According to PBEsol, NbSSe (P-6m2) has an electronic DOS in a window of about ±0.2 eV centered on the Fermi energy of 0.896 states/eV per atom.